Q: What does SevenNet-l3i5 (machine-learned potential) give for tetragonal Ag8Al intermetallic (space group I4/mmm) (biaxially strained by -1.5% in the (110) plane) (remark: without LO-TO splitting)?
A: The highest phonon wavenumber at q = 0 (without LO–TO splitting) is 174 1/cm.

Q: What does rev-vdW-DF2 give for rhombohedral Li4SrSb2 (lithium strontium antimonide) (space group R-3m) (remark: without LO-TO splitting)?
A: The highest phonon wavenumber at q = 0 (without LO–TO splitting) is 388 1/cm.

Task: estimate the HSE06 hybrid DFT result for tetragonal Pt2Pd3 intermetallic (space group I4/mmm) (+1.5% biaxial (110) strain at constant perpendicular cell length) (remark: without LO-TO splitting).
Answer: highest phonon wavenumber at q = 0 (without LO–TO splitting) 187 1/cm

Q: What does HSE06 hybrid DFT give for orthorhombic MnCo4Tl2In intermetallic (space group Pmmm) (remark: doubtful: the cell isn't fully relaxed; without LO-TO splitting)?
A: The highest phonon wavenumber at q = 0 (without LO–TO splitting) is 229 1/cm.

Task: estimate the GGA-PBEsol result for tetragonal SrAgZnGa2 intermetallic (space group I-4m2) (remark: without LO-TO splitting).
Answer: highest phonon wavenumber at q = 0 (without LO–TO splitting) 195 1/cm

Task: estimate the rVV10 result for monoclinic ZrTiTe4 (zirconium titanium telluride) (space group C2/m) (ε_[100] = +2.4%, uniaxial) (remark: without LO-TO splitting).
Answer: highest phonon wavenumber at q = 0 (without LO–TO splitting) 225 1/cm

Task: estimate the PET-MAD-S 1.6 (machine-learned potential) result for beta-Cu2HgI4 (space group I-42m) (remark: without LO-TO splitting).
Answer: highest phonon wavenumber at q = 0 (without LO–TO splitting) 147 1/cm

Task: estimate the DFT-LDA result for tetragonal Sc2RuIn intermetallic (space group P4/mmm) (at a pressure of 1 GPa) (remark: doubtful; without LO-TO splitting).
Answer: highest phonon wavenumber at q = 0 (without LO–TO splitting) 301 1/cm

Task: estimate the GFN1-xTB (tight binding) result for Ge3C (space group P3m1) (remark: without LO-TO splitting).
Answer: highest phonon wavenumber at q = 0 (without LO–TO splitting) 499 1/cm

Q: What does SevenNet-l3i5 (machine-learned potential) give for tetragonal TaNbRu4Pt2 intermetallic (space group I4/mmm) (remark: without LO-TO splitting)?
A: The highest phonon wavenumber at q = 0 (without LO–TO splitting) is 201 1/cm.

Q: What does r2SCAN meta-GGA give for tetragonal SnSi4 (tin silicide) (space group I-4m2) (in the unit cell of GeSi4) (remark: without LO-TO splitting)?
A: The highest phonon wavenumber at q = 0 (without LO–TO splitting) is 535 1/cm.

Task: estimate the GGA-PBEsol result for trigonal In4Al2P3Sb3 (space group P3m1) (ε_[11-20] = -0.8%, uniaxial) (remark: without LO-TO splitting).
Answer: highest phonon wavenumber at q = 0 (without LO–TO splitting) 420 1/cm

Q: What does r2SCAN meta-GGA give for tetragonal CuAgIn4 intermetallic (space group P4/mmm) (in the unit cell of AuAgIn4) (remark: without LO-TO splitting)?
A: The highest phonon wavenumber at q = 0 (without LO–TO splitting) is 139 1/cm.

Q: What does GGA-PBEsol give for Cu6SnWSe4S4 (space group Imm2) (+2.4% biaxial strain in the (010) plane) (remark: without LO-TO splitting)?
A: The highest phonon wavenumber at q = 0 (without LO–TO splitting) is 424 1/cm.

Task: estimate the HSE06 hybrid DFT result for trigonal Sn5Si2C (space group P3m1) (remark: without LO-TO splitting).
Answer: highest phonon wavenumber at q = 0 (without LO–TO splitting) 704 1/cm

Task: estimate the r2SCAN+D3(BJ) result for WMo3S8 (space group P-6m2) (+3.38% shear strain between [1-100] and [0001]) (remark: without LO-TO splitting).
Answer: highest phonon wavenumber at q = 0 (without LO–TO splitting) 476 1/cm